| Compound | Symmetry | System | Functional | Remark | Result |
|---|---|---|---|---|---|
| one Nb atom on free-standing pristine monolayer 1H-MoS2 | - | where it lands | r2SCAN+rVV10 | - | QTAIM charge of Nb 1.12 e; Hirshfeld magnetic moment of Nb 2.61 μB; total spin magnetic moment 5 μB; distance of closest approach between Nb and S atoms 2.37 Å; distance of closest approach between Nb and Mo atoms 2.94 Å |
| oxidative attack of the HO2⁻ ion in water on the Si–Si bond of SiH(OH)-Si at a (100)-type edge of the hydrogen-terminated Si10 cage model of silicon | - | 3 additional explicit water molecules, 1 M etchant, stepwise oxidation | PBE0-D3(BJ)/SMD//B3LYP-D4 | this method missed its lab check; the change with temperature is unreliable | log₁₀(k_TST/s⁻¹) per bond (80 °C, [etchant] = 1 M) 6.1 |
| (-111)-oriented monoclinic HfO2 after surface hydroxylation (2.3 × 10¹⁴ terminal and 2.3 × 10¹⁴ bridging OH groups/cm²) | - | N atom (bonded to 2 C and Hf) of intact adsorbed Hf(NEtMe)4, adsorbed at a surface density of 0.76 × 10¹⁴ per cm² | PBEsol ΔSCF on r2SCAN+rVV10 geometries | its lab check passed, but had no case like this | N 1s core-level binding energy (CLBE, from the surface's pre-adsorption vacuum level, aligned to one measured peak) 402.51 eV |
| GaSb | F-43m | C on Ga's site at the antiphase boundary on (110), net charge +1, measured from its energy on the bulk site | PBEsol on rescaled r2SCAN geometries (VASP) | not checked against measurements; the reference site may not be converged | E_seg (1.0 Å from the fault midplane, coordinated by 1 Ga + 3 Sb) -0.503 eV; E_site at d = 3.3 Å from the fault center (next to 4 Sb) -0.018 eV |
| α-quartz O2Si | - | C_Si, charge -1, spin 1/2, about C1 symmetry, nucleus: C with 3 O at 1.33 to 1.36 Å, part of the defect and with the most spin | DD-PBE0 on HSE06 geometries | this charge is never the stable one | isotropic ¹³C hyperfine coupling constant 447 MHz; dipolar ¹³C hyperfine coupling constant T (A∥ = a_iso + 2T) 74.6 MHz; net unpaired spin inside the atomic Voronoi polyhedron 0.687 electrons |
| non-polar orthorhombic (Pbcn) Hf0.5Zr0.5O2 with Y on 12.5% of the cation sites and Ta on 12.5% of the cation sites | - | stress-free, one quasi-random Hf12Zr12Y4Ta4O64 cell | r2SCAN+rVV10 | - | ECN of Ta 5.6; d_mean(Ta), bond length 1.981 Å; ECN of O 2.8; d_mean(O), bond length 2.080 Å |
| amorphous Si3N4 film surface with NH2 and NH site densities of 4.3 and 4.3 nm⁻², respectively | - | reaction Mo(C6H6)2 → Mo(C6H6)* + C6H6 at a full inhibitor layer of acetylacetone (enol) (bound by Hacac + NH2* → C5H7O2* + NH3; 3.4 per nm²), less one molecule per cell,, 1.16 nm² supercell | r2SCAN+rVV10 | an unconfirmed saddle; one patch of a glass that a learned potential made; the slab has a lower form | reacting Mo···N separation at the transition state 3.88 Å; reacting Mo-C distance at the transition state, shortest of 6 2.25 Å; longest of 6 reacting Mo–C distances in the TS geometry 2.72 Å |
| 2H-MoS2 | P63/mmc | O on S's site next to W on Mo's site, 2H polytype, at the measured lattice, charge 0, Cs symmetry, local vibrational mode: the 2nd highest of 3 | r²SCAN | may lie within the host's longitudinal optical band | harm. freq. 496 1/cm |
| 4H-SiC(0001) surface with each outermost Si atom capped by a single H | - | reaction Mo(CO)6 → Mo(CO)5* + CO, lateral cell area 0.98 nm², under 10 Pa of gas | transition-state theory on r2SCAN+rVV10 | this method missed its lab check on sticking probabilities; on the hexagonally stacked one of this polytype's two terraces; the saddle may be that of another motion | kB T² d ln k/dT for the reaction from the adsorbed state at 250 °C 1.58 eV; log10 of the pre-exponential factor for the reaction from the adsorbed state in s⁻¹ at 250 °C 13.9; decadic logarithm of the rate coefficient in s⁻¹ for reaction out of the adsorbed state at 250 °C -1.3; common logarithm of the rate coefficient for the reverse process (per second) at 250 °C 6.9; log10 of the reaction probability per surface collision at 250 °C -16.0 |
| lanthanum-doped wurtzite GaN (33.3% of cation sites) | - | (0001)-oriented film at +1% biaxial strain, single Ga32La16N48 special quasirandom structure | r2SCAN+rVV10 | not checked against measurements | unit-cell parameter a 3.466 Å; unit-cell parameter c 5.467 Å |
| gaseous AlMe(NEtMe) | - | name: (ethylmethylamido)(methyl)aluminium | B2GP-PLYP-D3(BJ)//ωB97X-D3(BJ) | not checked against measurements | vertical IE 7.04 eV; IE_ad 5.88 eV; electron affinity at the fixed neutral geometry 0.58 eV; electron affinity (adiabatic) 0.92 eV; vertical photodetachment energy of the anion 1.17 eV |
| amorphous InGaZnO4 (cooled at 3 K/ps) | - | Ga atom (bonded to 4 O at 1.82 to 1.87 Å), defect-free, quenched sample 5 | LAK on r2SCAN geometries | such values missed their lab check; a learned potential made the glass | gallium-71 quadrupolar coupling C_Q -10.0 MHz |
| wurtzite AlN in which Mg replaces 8.33% of the cations and O replaces 8.33% of the anions | - | stress-free, single Al44Mg4N44O4 special quasirandom structure, collective polarization reversal through the hexagonal-BN-like intermediate | GGA-PBEsol | not checked against measurements | polarisation switching barrier 157.7 meV per formula unit; energy of the switched state referenced to the as-built state, dopants staying on the same sites 0.7 meV per formula unit |
| bare Co(0001) surface | - | C atom (in CO; bonded to O, and to Co of the surface) of reacted W(CO)6 (split into C5O5W (on Co) and CO (on Co)), adsorbed at a surface density of 1.19 × 10¹⁴ per cm² | r2SCAN ΔSCF on r2SCAN+rVV10 geometries | its lab check passed, but had no case like this; other products may be lower | C 1s core-electron binding energy (CEBE) from EF on a scale anchored to one measured line 285.72 eV |
| In-Ga-Zn oxide (amorphous, 1:1:2 metal atomic ratio) | - | O atom (bonded to 1 In, 1 Ga and 2 Zn at 1.88 to 2.31 Å), defect-free, melt-quenched sample 5 | r²SCAN | such values missed their lab check; a learned potential made the glass; the sign means little, as η is near 1 | nuclear quadrupole coupling constant C_Q of ¹⁷O -3.40 MHz; electric-field-gradient (EFG) asymmetry η 0.98 |
| corundum (Al2O3) | - | V_O-F_O pair, charge 0, spin 1/2, about C1 symmetry, nucleus: O with 4 Al at 1.85 to 1.97 Å, 3.37 Å from the atom with the most spin | HSE | - | ¹⁷O isotropic hyperfine coupling constant -28.5 MHz; ¹⁷O dipolar hyperfine coupling T (A∥ = a_iso + 2T) -2.89 MHz; eQV_zz/h at the ¹⁷O nucleus 2.23 MHz; EFG asymmetry (Vxx − Vyy)/Vzz 0.54; net unpaired spin inside the atomic Voronoi polyhedron 0.021 electrons; l = 0 projected spin population in the atom's PAW sphere 0.003 electrons |
| reaction H2* + O* → OH* + H* on Mo/Si-terminated tetragonal MoSi2(110) | - | - | RPBE//rev-vdW-DF2 | - | activation energy relative to the separately adsorbed reactants 1.04 eV |
| amorphous In-Ga-Zn oxide (In:Ga:Zn = 1:1:4) | - | O atom (bonded to 4 Zn at 1.98 to 2.05 Å), defect-free, quenched sample 4 | LAK on r2SCAN geometries | such values missed their lab check; a learned potential made the glass | nuclear quadrupole coupling constant C_Q of ¹⁷O 2.05 MHz |
| cyclo[C(CCH2)CHCHCHCH] adsorbed on Ru/Si-terminated CsCl-type RuSi(110) | - | - | r2SCAN+rVV10//rev-vdW-DF2 | the same calculation in rev-vdW-DF2 missed its lab check | E_ads (negative if bound) -2.88 eV; E_form using CH4 gas and H2 gas as references 8.53 eV |
| amorphous InGaO_x (In/Ga = 1/2) | - | In atom (neighbours O at 2.11, 2.13, 2.15 and 2.19 Å; H at 1.83 Å; nearest metal Ga at 3.09 Å; 1.83 Å from the defect) at an O vacancy holding one H (charge +1; as H on metal; the missing O was bonded to 1 In and 3 Ga; nearest metals Ga at 2.1 Å, Ga at 2.1 Å, In at 2.2 Å, Ga at 2.4 Å and Ga at 3.2 Å) | HSE06 ΔSCF on r2SCAN geometries | not checked against measurements; a learned potential made the glass; without the cell's charged background, about 0.2 eV higher per unit of positive charge | In 3d chemical shift in binding energy, referenced to the average of all In sites in the defect-free film 0.27 eV |
| Sb4Ta5 | I4/m | r2SCAN-optimized geometry | r²SCAN | - | ρ₀λ product along a (constant mean free path approximation) 28.3 ×10⁻¹⁶ Ω m²; resistivity–mean free path product for transport along c, constant-λ approximation 20.6 ×10⁻¹⁶ Ω m²; resistivity-mean free path product ρλ in the constant-λ approximation (from the orientationally averaged conductivity) 25.2 ×10⁻¹⁶ Ω m² |
| one Al atom on free-standing monolayer h-BN with a four-atom hole (one N and its three neighbours) whose 6 rim atoms each carry one H | - | - | rev-vdW-DF2 on r2SCAN+rVV10 geometries | the same calculation in r2SCAN+rVV10 missed its lab check | binding energy at the global-minimum site with respect to the free atom, positive if bound 0.47 eV; ETS − E_free atom for penetration through the sheet 0.58 eV; energy at the global minimum site vs. adatom on the pristine sheet -0.15 eV; energy relative to an adatom on the pristine sheet at the transition state for passing through 0.90 eV |
| pristine Cu(111) | - | reaction Hf(NMe2)4 → C8H23HfN4* + H* (by C-H scission; Hf(NMe2)4 = tetrakis(dimethylamido)hafnium) at a full inhibitor layer of diethyl sulfide (bound by Et2S → C4H9S* + ½ H2; 2.7 per nm²), lateral cell area 1.48 nm², under 10 Pa of gas | transition-state theory on r2SCAN+rVV10 | not checked against measurements; a product has no bond to the surface, and might desorb; the inhibitors move aside, over an unknown barrier; with estimated vibrations | common logarithm of the rate coefficient for the reverse process (per second) at 250 °C 10.5 |
| β-Ga2O3 | C2/m | Ga_i, net magnetization 1 μB (q = +2), 0 μB (q = +1) | r²SCAN | one charge is never the lowest (negative U); from an extrapolated curve; such barriers missed their lab check, and real ones can be far lower | classical barrier to electron trapping by the defect in charge state +2, from configuration-coordinate curves 0.04 eV; Marcus-theory energy barrier to electron capture, initial charge +2 0.07 eV |
| MoO2(NH)(ad) → MoO2N(ad) + H(ad) on β-Mo2N(001) (Mo/N-terminated) | - | - | harmonic transition-state theory on rev-vdW-DF2 | this method missed its lab check on barriers | log10 of the forward rate constant in s⁻¹ at 200 °C 1.4; log10 of the forward rate constant in s⁻¹ at 300 °C 3.4; log10 of the forward rate constant in s⁻¹ at 400 °C 4.9; 300 °C reverse rate constant per site at unit coverages, log10(k/s⁻¹) 2.1 |
| pair of neutral Pd and Tl atoms in vacuum | - | energetically most favorable electronic state identified | scalar-relativistic r2SCAN | - | highest occupied molecular orbital energy at a separation of 1.5 Å -3.67 eV; highest occupied molecular orbital energy at a separation of 1.6 Å -3.78 eV; highest occupied molecular orbital energy at a separation of 1.8 Å -3.93 eV; highest occupied molecular orbital energy at a separation of 2 Å -4.01 eV; highest occupied molecular orbital energy at a separation of 2.2 Å -4.08 eV; highest occupied molecular orbital energy at a separation of 2.4 Å -4.09 eV |
| HfO4Si | I4_1/amd | V_Si, charge -3, spin 1/2, about Cs symmetry, nucleus: O with 1 Si at 1.62 Å and 2 Hf at 2.26 Å, 2.22 Å from the atom with the most spin | r2SCAN on HSE06 geometries | this charge is never the stable one | eQV_zz/h at the ¹⁷O nucleus -3.82 MHz; net unpaired spin inside the atomic Voronoi polyhedron 0.086 electrons |
| a-Al2O3 on a-In3GaZn2O8 | - | O atom (bonded to 1 Al at 1.74 Å, 1 Zn at 2.04 Å and 1 In at 2.12 Å; 2.7 Å from the defect's centre; 0.7 Å into the amorphous In3GaZn2O8 from the interface) at an O vacancy (charge +2; 2.8 Å into the amorphous In3GaZn2O8 from the interface) in a stack | HSE | one small model of the interface; includes a wider rearrangement of the stack; atoms move off their sites | O IAO charge (ground state) -1.00 e |
| gas-phase dissociative ionization e⁻ + SnCl4(SMe2) → SnCl4 + Me2S⁺ + 2 e⁻ | - | - | B2GP-PLYP-D3(BJ)//ωB97X-D3(BJ) | not checked against measurements | thermochemical onset at 0 K 9.08 eV |
| N2H4* + Cl* → NH2NH* + HCl* on Ru(0001) (6.9 Cl/nm² precoverage) | - | surface cell area 1.02 nm² | harmonic transition-state theory on r2SCAN+rVV10//rev-vdW-DF2 | the same calculation in rev-vdW-DF2 missed its lab check on clean surfaces' barriers; an adsorbed state may be short-lived; the barrier may be too high, as the path starts above the reactants' lowest state | 300 °C reverse rate constant per site at unit coverages, log10(k/s⁻¹) 10.0 |
| bare RuAl(110) | - | surface Ru atom (bonded to 6 Al and 4 Ru, and to Ga of the adsorbate; level with the adsorbate-free surface's top heavy atom) beside reacted GaCl3 (split into ClGa (on Ru) and 2 × Cl (on Al and Ru)), coverage 1.00 per nm² | r2SCAN ΔSCF on r2SCAN+rVV10 geometries | its lab check passed, but had no case like this; other products may be lower | ΔBE(Ru 3d5/2) vs. the substrate peak 0.01 eV; initial-state contribution to the Ru 3d5/2 core-level shift relative to the substrate peak 0.03 eV; final-state relaxation term in BE(Ru 3d5/2) − BE(substrate Ru 3d5/2) -0.02 eV |
| V_N defect in the interface region of Si3N4 on Si(111) | - | site in the amorphous Si3N4 film, 3.6 Å off interface 2, CN = 3 (Si) | HISS | one site in one model; shallow levels aren't counted; includes a wider rearrangement of the stack; its rebonding leaves an atom further out short of a bond | stable charge state at the Si VBM 3 e; equilibrium defect charge for the Fermi level at EC of Si 1 e |